Simulation summary

r2SCAN meta-GGA predicts that Ca<sub>5</sub>Zn<sub>4</sub>Sn (space group P4/mmm, tetragonal) has a number of electrons in occupied 3d states per Zn atom of 10, a mean energy of the filled zinc 3d states measured from the Fermi level of -7.17 eV, a number of electrons in occupied 5s states per Sn atom of 1.8, a mean energy of the filled tin 5s states measured from the Fermi level of -7.10 eV, a number of electrons in occupied 5p states per Sn atom of 3.6 and a mean energy of the filled tin 5p states measured from the Fermi level of -1.93 eV.
r2SCAN+rVV10 gives C<sub>14</sub>H<sub>15</sub>BrINO<sub>2</sub> (space group P-1, triclinic) a number of electrons in occupied 2p states per C atom of 2.8, an occupied C 2p band center relative to the valence band maximum of -5.44 eV, a number of electrons in occupied 1s states per H atom of 0.7, an occupied H 1s band center relative to the valence band maximum of -5.95 eV, a number of electrons in occupied 2p states per O atom of 4.5 and an occupied O 2p band center relative to the valence band maximum of -4.45 eV.
r2SCAN+U predicts that ZnVP<sub>2</sub>O<sub>7</sub> (space group P2<sub>1</sub>/c, monoclinic) has a number of electrons in occupied 2p states per O atom of 4.9 and an occupied O 2p band center relative to the valence band maximum of -5.82 eV.
r2SCAN+U gives Li<sub>3</sub>BiMnO<sub>6</sub> (space group C2, monoclinic) a number of electrons in occupied 6s states per Bi atom of 1.0, an occupied Bi 6s band center relative to the valence band maximum of -8.39 eV, a number of electrons in occupied 6p states per Bi atom of 1.1, an occupied Bi 6p band center relative to the valence band maximum of -3.72 eV, a number of electrons in occupied 3d states per Mn atom of 4.8 and an occupied Mn 3d band center relative to the valence band maximum of -3.26 eV.